Simulation summary

Compound & Symmetry & System & Functional & Remark & Result \\
\hline
MnGeSb2O8 & Cmmm & - & DFT-PBEsol & not the ground state & density of states within about 0.4 eV of the Fermi level 0.177 states/eV per atom; spin polarisation near the Fermi level 64.31 %; shear modulus (Hill average) 77.96 GPa; Young's modulus (Hill average) 205.6 GPa; largest spin moment on one atom 3.872 μB; Poisson's ratio (Hill average) 0.319 \\
Ba$_2$YInAg$_2$S$_2$Se$_4$ & C2/m, No. 12 & -0.75% uniaxial strain along [100] & hybrid DFT (HSE06) & - & lattice constant a 13.77 Å; lattice constant b 4.206 Å; lattice constant c 10.61 Å; density 5.806 g/cm³; mean distance to the nearest neighbour 2.715 Å; shortest distance from S to its first shell of neighbours 2.541 Å \\
Mn$_2$Ge & P6$_3$/mmc, No. 194 & +2.25% biaxial strain in the (0001) plane & optPBE-vdW & - & magnetic moment 1.41 μB/atom \\
HgMgTe$_2$ & P3m1, No. 156 & - & LC-ωPBE & - & onset of strong absorption (10 per μm) 5.280 eV; reflectance at 589 nm 14.41 %; refractive index at 589 nm 2.224; extinction coefficient at 589 nm 0.000; refractive index at 193 nm 2.827; extinction coefficient at 193 nm 0.593 \\